Simulation summary

Ga₂AlP₃ (P3m1), (112̄0) face, t_film = 3.9 Å by DFT (LDA) (remark: doubtful: it includes the strain energy of another functional's geometry) → surface energy γ 0.8 J/m2
stannous fluoride (P4₁2₁2), (001) face, t_film = 10.6 Å by DFT (LDA) → surface energy γ 0.4 J/m2
La₂OS₂ (Pnma), (010) face, t_film = 8.1 Å by PBE+D3(BJ) (remark: doubtful: it includes the strain energy of another functional's geometry) → surface energy γ 1.2 J/m2
ZrMoN₂ (P6̄m2), (112̄0) face, t_film = 8.9 Å by DFT-PBEsol → surface energy γ 1.8 J/m2
NiIn₂ (I4/mcm), (101) face, t_film = 10.5 Å by PET-OMat-S (machine-learned potential) → surface energy γ 0.6 J/m2
alpha-zirconium monosilicide (Pnma), (001) face, t_film = 7.9 Å by SevenNet-0 (machine-learned potential) → surface energy γ 2.1 J/m2
tetragonal SiS2 (I-42d), (110) surface, 10.0 Å film by SevenNet-l3i5 (machine-learned potential) → surface energy γ 0.5 J/m2
ordered HgS₀.₅Se₀.₅ (P3m1), (112̄0) face, t_film = 8.5 Å by DFT-PBEsol → surface energy γ 0.2 J/m2
ScGaAl2N4 (Cm), (010) surface, 4.9 Å film by MACE-MPA-0 (machine-learned potential) → surface energy γ 1.6 J/m2
V₄GaS₈ (F4̄3m), (001) face, t_film = 4.8 Å by PET-OMat-S (machine-learned potential) → surface energy γ 0.3 J/m2
HfNbCN (R3m), (112̄0) face, t_film = 7.9 Å by MACE-MPA-0 (machine-learned potential) → surface energy γ 2.5 J/m2
MnP-type iron monophosphide, (100) face, t_film = 10.2 Å by DFT-PBEsol (remark: not the ground state) → surface energy γ 2.9 J/m2